{"compound": "antifluorite Be2C", "system": "boron substituting for carbon (BC)", "method": "the study of a defect (r2SCAN, against HSE06's band edges)", "defect formation energy (DFE) with E_F at the center of the band gap, under defect-favoring growth conditions [eV]": 0.67}